| Compound | Case | Functional | Binding energy of the occupied level numbered 1 from the HOMO, degenerate sets counted once [eV] |
|---|---|---|---|
| gaseous ZnEt(NiPr2) | name: (diisopropylamido)(ethyl)zinc | G0W0@ωB97X-D3(BJ)//ωB97X-D3(BJ) | 7.5 |